Computed values

Experiment gives PbBi2Te4 (R-3m) a formation enthalpy of -168.5 kJ/mol (298 K). rhombohedral PbBi2Te4 (space group R3m, no. 160) was studied in DFT (r2SCAN) (remark: doubtful: it includes the strain energy of another functional's geometry), where its formation energy equals -0.30 eV/atom.
Within r2SCAN+rVV10, a two-dimensional structure of CdI2-type HfSe2 (1 layer) (remark: doubtful: it includes the strain energy of another functional's geometry) is found to have a formation energy of -1.48 eV/atom.
Within DFT (PBEsol), orthorhombic SnGe2C3 (space group Imm2, no. 44) is found to have a formation energy of 0.53 eV/atom.
Within rSCAN, SrCu2O2 (space group I41/amd) (remark: doubtful: it includes the strain energy of another functional's geometry) is found to have a formation energy of -1.50 eV/atom.
Na2LiN3O6 (space group Imm2) was studied in DFT (PBEsol), where its formation energy equals -0.96 eV/atom.
rhombohedral MnGaAlSe4 (space group R3m, no. 160) was studied in MACE-MPA-0 (machine-learned potential) (remark: doubtful: it includes the strain energy of another functional's geometry), where its formation energy equals -0.55 eV/atom.
Within vdW-DF-C09, orthorhombic TiWO5 (space group Pmn2_1, no. 31) (remark: doubtful: it includes the strain energy of another functional's geometry) is found to have a formation energy of -2.66 eV/atom.
monoclinic AlGa7P7Sb (space group Cm, no. 8) was studied in SevenNet-0 (machine-learned potential), where its formation energy equals -0.39 eV/atom.